DFT results

| compound | space group | functional | result |
|---|---|---|---|
| Cr1 Nb5 O6 | No. 123 | DFT-PBEsol | density 7.14 g/cm³; energy above competing phases 63 meV/atom; states at Fermi level 0.42 per eV per atom |
| Bi3 Sc3 Si4 | No. 10 | r2SCAN+rVV10 | density 6.35 g/cm³; energy above competing phases 67 meV/atom; cohesive energy 4.42 eV/atom; states at Fermi level 0.37 per eV per atom |
| Ta3 V1 | No. 25 | DFT-r2SCAN | density 14.35 g/cm³; energy above competing phases 33 meV/atom; cohesive energy 7.16 eV/atom; states at Fermi level 0.72 per eV per atom |
| Ba2NiAs2 | Immm | DFT-r2SCAN | density 6.08 g/cm³; energy above competing phases 96 meV/atom; cohesive energy 3.87 eV/atom; states at Fermi level 0.26 per eV per atom |
| Ir1 Se6 Si1 Sr2 | No. 4 | DFT-r2SCAN | density 5.46 g/cm³; cohesive energy 4.15 eV/atom |
| Nb1 Sn2 Te6 | No. 10 | r2SCAN+rVV10 | density 6.45 g/cm³; energy above competing phases 60 meV/atom; cohesive energy 3.47 eV/atom; states at Fermi level 0.29 per eV per atom |
| Ba1 O4 Zn3 | No. 26 | DFT-r2SCAN | density 5.79 g/cm³; energy above competing phases 89 meV/atom; cohesive energy 4.09 eV/atom |
| Cr1 Mo1 O6 Ti1 | No. 102 | r2SCAN+U | density 5.11 g/cm³ |